crystal & space group & theory & theoretical band gap [eV] \\
\hline
Ga3Ge & #12 & DFT (PBEsol) & 0.00 \\